Computed values

Formula, Space group, Case, Functional, Remark, Result
Cs2SnCl2I2, I4/mmm, "(100) surface, 13.8 Å film", DFT (r2SCAN), -, E_vac − E_VBM 4.78 eV
HfSn2Se6, "R-3, #148", "isolated sheet, 2 ML", mBEEF, -, E_vac − E_VBM 6.65 eV
MoRh3Zn2(101) surface, "P4/mmm, #123", 5.4 Å thin film, DFT (LDA), -, electronic density of states near the Fermi level (within about 0.2 eV) 0.707 states/eV per atom
TiTe2, P63mc, -, rVV10, doubtful, electronic density of states near the Fermi level (within about 0.4 eV) 0.548 states/eV per atom
La4BiTe7, "P-4m2, #115", "neutral Te vacancy (V_{Te}) (site 4 of 5), pure-element reservoirs, 24-atom supercell", hybrid DFT (HSE06), doubtful: it includes the strain energy of another functional's geometry, defect formation enthalpy ΔH_f 3.60 eV
NpAs, Fm-3m, "(001) surface, 14.3 Å film", DFT (r2SCAN), doubtful: the cell isn't fully relaxed, specific surface energy 0.46 J/m²
CsSnSb, "C2/m, #12", "neutral Sb vacancy (V_{Sb}), 36 atoms per supercell", DFT (LDA), -, electronic density of states near the Fermi level (within about 0.4 eV) 0.249 states/eV per atom
YRhGa, Pnma, "In substituting for Ga, 1 in 8", hybrid DFT (HSE06), -, ΔE_sub 0.48 eV
RuAl8(100) surface, "I4/mmm, #139", 12.6 Å thin film, DFT-PBEsol, -, WF 3.95 eV
Ca4Cu, "Pm-3m, #221", "neutral Ca interstitial (Ca_{i}), 40-atom simulation cell, Cu-rich chemical potentials", DFT (r2SCAN), "doubtful: the cells may differ in a second way, such as a distortion that only some of them made, so their differences needn't come from the stated change", defect formation enthalpy ΔH_f 0.83 eV
BaCu3InS4, "Ama2, #40", "Zn at the In position (Zn_{In}), 1 out of 4", r2SCAN+SOC, doubtful: it includes the strain energy of another functional's geometry, ΔE_sub 0.09 eV
IrPdNi2Si2, "P4mm, #99", "neutral Pd antisite on the Ni site (Pd_{Ni}), pure-element reservoirs, 24-atom supercell", BLYP, doubtful: it includes the strain energy of another functional's geometry, defect formation enthalpy ΔH_f 1.13 eV
Ti4Ta4W3, "C2/m, #12", -, MACE-MPA-0 (machine-learned potential), without LO-TO splitting, highest Γ-point phonon frequency 212 cm^-1
Cd3Zn3S4Se2, "C2, #5", -, hybrid DFT (HSE06), -, shortest nearest-neighbor distance 2.363 Å
TmNi2P2(100) surface, "I4/mmm, #139", 3.8 Å thin film, DFT (r2SCAN), -, net magnetization 0.29 μB per atom
RuRhGa2, "P4/mmm, #123", "neutral Rh antisite on the Ga site (Rh_{Ga}), 32 atoms per supercell", DFT (r2SCAN), -, mean radial displacement of the defect's first coordination shell (positive outward) 0.027 Å; greatest distance moved by any host atom 0.044 Å